Calculated properties

We ran LDA on CaSnO2 in No. 99 (remark: doubtful: it includes the strain energy of another functional's geometry) and found that its E_form is -2.3 eV per atom.